Calculated properties

| Formula | Symmetry | observed | Method | Result |
|---|---|---|---|---|
| tetragonal As1 Cs1 Ge2 Rh4 | P4/nmm, no. 129 | - | r²SCAN | density 7.52 g/cm³; energy above competing phases 31 meV/atom; cohesive energy 4.66 eV/atom; states at Fermi level 0.35 per eV per atom |
| trigonal B12 Hf1 In9 O36 Pb1 Y1 | P3, no. 143 | - | r²SCAN | density 5.58 g/cm³; cohesive energy 5.96 eV/atom |
| monoclinic C3 N3 Y2 Zr4 | P21/m, no. 11 | - | r²SCAN | density 6.40 g/cm³; energy above competing phases 46 meV/atom; cohesive energy 7.15 eV/atom; states at Fermi level 0.14 per eV per atom |
| rhombohedral Cs1 Nd1 Se2 | R-3m, no. 166 | - | r²SCAN+rVV10 | density 5.28 g/cm³; energy above competing phases -118 meV/atom |
| triclinic Cd7 Gd1 Hg7 Li1 Se8 Te8 | P1, no. 1 | - | r²SCAN+rVV10 | density 6.70 g/cm³; energy above competing phases 83 meV/atom; cohesive energy 2.47 eV/atom |
| monoclinic Gd1 Mg11 N1 O35 Si12 | Pm, no. 6 | - | r²SCAN | density 4.43 g/cm³; energy above competing phases 287 meV/atom; cohesive energy 5.82 eV/atom |
| In2Se7 | P21/c | - | r²SCAN+D4 | density 4.82 g/cm³; energy above competing phases 65 meV/atom |
| MgZnS2 | P-4m2 | - | r²SCAN | density 3.03 g/cm³; energy above competing phases 31 meV/atom; cohesive energy 3.57 eV/atom |
| Ti(OH)4 | Fdd2 | - | r²SCAN+U+rVV10 | density 2.94 g/cm³; energy above competing phases 82 meV/atom |
| trigonal Cu3 In5 Sn1 | P3m1, no. 156 | - | r²SCAN | density 7.79 g/cm³; energy above competing phases 10 meV/atom; cohesive energy 3.05 eV/atom; states at Fermi level 0.33 per eV per atom |
| orthorhombic Tl2S (thallous sulfide) | Cmce, no. 64 | Tl2S (R-3): density 8460 kg/m³ (298 K), cohesive energy 2.52 eV per atom (heats of formation) | r²SCAN+rVV10 | density 8.26 g/cm³; cohesive energy 3.01 eV/atom |
| triclinic Cs16 F42 H4 La8 O1 Rb8 | P1, no. 1 | - | r²SCAN | density 4.08 g/cm³; energy above competing phases 43 meV/atom; cohesive energy 4.44 eV/atom |
| TiFeIrGa | F-43m | - | r²SCAN+rVV10 | density 11.54 g/cm³; energy above competing phases 35 meV/atom; cohesive energy 5.73 eV/atom |
| hexagonal Ca1 Na1 Pd6 | P63/mmc, no. 194 | - | r²SCAN | density 8.82 g/cm³; cohesive energy 3.71 eV/atom; states at Fermi level 0.951 per eV per atom |
| Hg2Au2O7 | Fd-3m | - | r²SCAN | density 10.87 g/cm³; cohesive energy 2.61 eV/atom |
| tetragonal Be1 Mg2 Te4 Zn1 | I-4, no. 82 | - | r²SCAN | density 4.47 g/cm³; energy above competing phases 27 meV/atom; cohesive energy 2.98 eV/atom |
| tetragonal F5 Li1 Tl4 | I4/m, no. 87 | - | r²SCAN | density 8.38 g/cm³; energy above competing phases 11 meV/atom; cohesive energy 3.56 eV/atom |
| tetragonal Ca4 Mg1 Se4 Te1 | I4/m, no. 87 | - | r²SCAN+rVV10 | density 4.02 g/cm³; energy above competing phases 42 meV/atom; cohesive energy 4.44 eV/atom |
| hexagonal BiF3 (bismuth fluoride) | P63/mmc, no. 194 | BiF3 (phase not stated): density 8.25 g/cm³ (293 K) | r²SCAN+D4 | density 9.14 g/cm³; energy above competing phases 270 meV/atom |
| tetragonal Au5 Cu17 Tl2 | I4/mmm, no. 139 | - | r²SCAN | density 11.83 g/cm³; cohesive energy 3.63 eV/atom; states at Fermi level 0.266 per eV per atom |
| Ag2HgSiTe4 | I-4 | - | r²SCAN+rVV10 | density 6.38 g/cm³; energy above competing phases 10 meV/atom; cohesive energy 2.84 eV/atom |
| Ca7Cu16NiO32 | C2 | - | r²SCAN+U | density 5.15 g/cm³; energy above competing phases 22 meV/atom |
| rhombohedral Bi1 La6 O12 Y1 | R-3, no. 148 | - | r²SCAN+rVV10 | density 6.23 g/cm³; energy above competing phases 40 meV/atom; cohesive energy 6.76 eV/atom |
| SrFe7Sc15InS32 | Cm | - | r²SCAN | density 3.20 g/cm³; energy above competing phases 47 meV/atom; cohesive energy 5.11 eV/atom |
| tetragonal Ga1 Po4 Sn3 Zr4 | P-42m, no. 111 | - | r²SCAN | density 8.95 g/cm³; energy above competing phases 18 meV/atom; cohesive energy 4.27 eV/atom; states at Fermi level 0.27 per eV per atom |
| tetragonal Al2 Bi1 O6 Sb1 | P-4, no. 81 | - | r²SCAN | density 6.33 g/cm³; cohesive energy 5.21 eV/atom |
| monoclinic Ca1 Li3 Lu1 N4 Si1 | C2/m, no. 12 | - | r²SCAN | density 4.94 g/cm³; cohesive energy 4.70 eV/atom |
| Li3Ga2O3(BO3) | Cmc21 | - | r²SCAN+rVV10 | density 3.69 g/cm³; cohesive energy 5.19 eV/atom |
| PtGa | P63/mmc | - | r²SCAN | density 13.04 g/cm³; energy above competing phases -72 meV/atom; cohesive energy 4.97 eV/atom; states at Fermi level 0.23 per eV per atom |
| monoclinic Ba3 Si2 Te2 | P2/c, no. 13 | - | r²SCAN+rVV10 | density 4.25 g/cm³; energy above competing phases 116 meV/atom; cohesive energy 4.33 eV/atom |
| orthorhombic Sb4 Se5 Te1 | Pmn21, no. 31 | - | r²SCAN+rVV10 | density 5.86 g/cm³; energy above competing phases 16 meV/atom; cohesive energy 2.97 eV/atom |
| orthorhombic K2 N4 Zn1 | Pbam, no. 55 | - | r²SCAN+rVV10 | density 2.57 g/cm³; energy above competing phases 100 meV/atom; cohesive energy 3.38 eV/atom |